amorphous In-Ga-Zn-O (In:Ga:Zn = 10:1:1), Ga atom (neighbours O at 1.80, 1.83 and 1.87 Å; H at 1.64 Å; nearest metal Zn at 3.12 Å; 1.64 Å from the defect) at an O vacancy holding one H (charge +1; as H on metal; the missing O was bonded to 3 In and 1 Ga; nearest metals Ga at 1.9 Å, In at 2.3 Å, In at 2.5 Å, In at 2.8 Å and In at 3.5 Å) by LAK ΔSCF on r²SCAN geometries (remark: not checked against measurements; a learned potential made the glass; without the cell's charged background, about 0.2 eV higher per unit of positive charge) => Ga 2p BE shift vs. mean Ga BE of the defect-free film 0.32 eV
diamond cubic Si, complex formed by substitutional S and substitutional Ga ($\mathrm{S_{Si}}$–$\mathrm{Ga_{Si}}$), charge 0, spin 1/2, about C3v symmetry, nucleus: Si with 4 Si at 2.35 to 2.37 Å, 3.78 Å from the atom with the most spin, mean of 6 alike by DD-PBE0 on HSE06 geometries (remark: probably depends on the cell's size; the isotropic part lacks core polarization) => isotropic hyperfine interaction with the ²⁹Si nucleus -16.5 MHz, axial component b of the ²⁹Si hyperfine tensor (A∥ = a + 2b) -0.83 MHz
single magnesium adatom at an A-type step, with its square microfacet, on Zn(0001) by transition-state theory on PBEsol with r²SCAN+rVV10's prefactor (remark: the same calculation in r2SCAN+rVV10 missed its lab check on barriers; the prefactor is assumed, and may be tenfold off; only a scale, as the barrier is under 3 kT) => step-down rate per path via exchange with a step-edge atom at 25 °C 2.2e+12 s⁻¹, step-down rate per path via exchange with a step-edge atom at 100 °C 2.4e+12 s⁻¹, step-down rate per path via exchange with a step-edge atom at 250 °C 2.6e+12 s⁻¹, step-down rate per path via exchange with a step-edge atom at 400 °C 2.7e+12 s⁻¹
amorphous GeSe, reaction Ge-Ge + NH3 → Ge-NH2 + H-Ge of one molecule with one Ge-Ge bond, at one 2.6 Å bond picked as typical, with the attacked Ge bonded to 3 Se and 1 Ge, and the leaving Ge to 2 Se and 1 Ge at angles of 94° and 103° to the bond by r²SCAN on r²SCAN+rVV10 geometries (remark: barely checked against measurements; a learned potential made the glass; probably about 0.2 eV too low, to judge by coupled cluster on molecules; the attacked bond doesn't fully break) => reaction barrier measured from the free molecule and the empty glass 2.54 eV
oxidation of the Ge–Ge bond in the germanium cluster model Ge(GeH$_{3}$)(OH)$_{2}$–GeH$_{3}$ by peracetic acid in aqueous solution, extra explicit H2O: 3, etchant: 1 mol/L, reaction type: multistep oxidation by ωB97M-V/SMD//B3LYP-D4 (remark: this method missed its lab check) => electronic energy of the first transition structure (Ge–O formation accompanied by H transfer) measured from the reactants at infinite separation 9.4 kJ mol⁻¹, ΔE$_{el}$(separated reactants → intermediate adduct) -36.3 kJ mol⁻¹
amorphous In-Ga-Zn-O (In:Ga:Zn = 2:1:3), O atom (bonded to 1 Ga and 3 Zn; 3.50 Å from the defect) at interstitial H (charge -1; as a hydroxyl; nearest metals Zn at 2.2 Å, In at 2.4 Å, In at 2.6 Å, Zn at 2.7 Å and Zn at 2.8 Å) by HSE06 on r²SCAN geometries (remark: such values missed their lab check; a learned potential made the glass; it may ionize in a larger cell; metals trap two of the electrons, and in HSE06 such forms are almost never as stable as charge +1) => ¹⁷O quadrupolar coupling constant C_Q 2.18 MHz
clean m-HfO$_{2}$($\bar{1}$11), N atom (bonded to H, C and Si, and to Hf of the surface; donating an H bond to O; one of 2 alike) of intact adsorbed SiH2(NHtBu)2, coverage 0.76 × 10¹⁴ cm⁻² by HSE06 ΔSCF on r²SCAN+rVV10 geometries (remark: not checked against measurements; at best metastable, as a reacted form is lower) => core-level N 1s binding-energy shift (relative to N bonded to H, C and Si in gaseous SiH2(NHtBu)2) -0.09 eV
galena (PbS), Ni interstitial ($\mathrm{Ni_{i}}$) by r²SCAN+rVV10 with HSE06 band edges (remark: a lower state may be missing; spin-orbit coupling matters here, and is left out; less sure for a partly filled d or f shell; a charge may not be stable; this method missed its lab check) => (+/2+) defect level above the top of the valence band 0.01 eV, (+/2+) defect level below the bottom of the conduction band 0.79 eV
zinc blende InP [F$\bar{4}$3m], complex formed by a vacant P site and a substitutional C impurity at the P site ($\mathrm{Va_{P}}$–$\mathrm{C_{P}}$), charge +1, spin 1/2, about Cs symmetry, nucleus: In with 4 P at 2.55 to 2.58 Å, 4.1 Å from the atom with the most spin by PBEsol on HSE06 geometries (remark: this charge is never the stable one; the isotropic part lacks core polarization) => isotropic hyperfine coupling constant a$_{iso}$ for ¹¹⁵In 38.3 MHz, anisotropic ¹¹⁵In hyperfine interaction constant b (A∥ = a + 2b) 3.71 MHz
CH$_{3}$N(C)CH$_{2}$CHCH$_{2}$* → CH$_{3}$N(C)CH$_{2}$CCH$_{2}$* + H* on Ni(111) by rev-vdW-DF2 (remark: not checked against measurements) => reaction energy E$_{rxn}$, non-interacting separate adsorbates 0.10 eV
P42/nmc tetragonal Hf$_{0.5}$Zr$_{0.5}$O$_{2}$:(Sc,H), Sc on 3.12% of cation sites, H on 1.56% of anion sites, fully relaxed, single Zr$_{16}$Hf$_{15}$ScO$_{63}$H SQS by r²SCAN+rVV10 => Q$_{Bader}$(Sc), mean 2.11 e, Q$_{Bader}$(Hf), mean 2.74 e, Q$_{Bader}$(Zr), mean 2.69 e, Q$_{Bader}$(O), mean -1.36 e, Q$_{Bader}$(H), mean -0.64 e
bare zinc-blende ZnS(110), etch step (*F)(*S)(*SH)ZnF → the surface without it + ZnF2(g) (ZnF2 leaving; once the site has reacted with 2 HF), 1.22 nm² cell by rev-vdW-DF2//r²SCAN+rVV10 (remark: not checked against measurements; no saddle was found) => reaction barrier 1.23 eV
amorphous In-Ga-Zn-O (In:Ga:Zn = 2:3:1), Ga atom (bonded to 4 O; to 5 O without the defect; 2.50 Å from the defect) at an O vacancy (charge +2; the missing O was bonded to 1 In and 2 Ga; nearest metals In at 1.9 Å, Ga at 2.5 Å, Ga at 2.6 Å, Ga at 3.0 Å and Ga at 3.3 Å) by r²SCAN (remark: such values missed their lab check; a learned potential made the glass) => nuclear quadrupole coupling constant C_Q of ⁷¹Ga 17.6 MHz, EFG asymmetry parameter η 0.42
HfZrO4 [Pc], Ga on Hf's site next to interstitial H, polar orthorhombic phase, Hf and Zr in alternate (001) planes, charge -1, spin 1/2, about C1 symmetry, nucleus: Zr with 7 O at 2.03 to 2.28 Å, 3.28 Å from the atom with the most spin by r²SCAN on HSE06 geometries (remark: this charge is never the stable one; the isotropic part lacks core polarization; in a test radical the isotropic part was over 25% off the all-electron value) => axial hyperfine parameter b of ⁹¹Zr (defined by A∥ = a + 2b) -0.48 MHz
zinc blende GaAs [F$\bar{4}$3m], complex formed by a vacant As site and a substitutional Si impurity at the As site ($\mathrm{Va_{As}}$–$\mathrm{Si_{As}}$), charge -1, spin 1/2, about C1 symmetry, nucleus: Ga with 3 As at 2.50 to 2.62 Å and 1 Ga at 2.90 Å, 3.58 Å from the atom with the most spin by HSE (remark: this charge is never the stable one; rough, as it's sensitive to the k-mesh; the isotropic part lacks core polarization) => gallium-69 contact hyperfine constant 230 MHz, b(⁶⁹Ga) (axial hf term, A∥ = a + 2b) 8.07 MHz
indium zinc oxide (amorphous, 5 In per 1 Zn), O atom (bonded to 4 In; 2.74 Å from the defect) at an O vacancy holding one H (charge +1; as H on metal; the missing O was bonded to 3 In and 1 Zn; nearest metals In at 2.1 Å, In at 2.2 Å, In at 2.6 Å, Zn at 3.3 Å and In at 3.4 Å) by r²SCAN (remark: such values missed their lab check; a learned potential made the glass) => ¹⁷O quadrupolar coupling constant C_Q -1.91 MHz, EFG asymmetry parameter η 0.65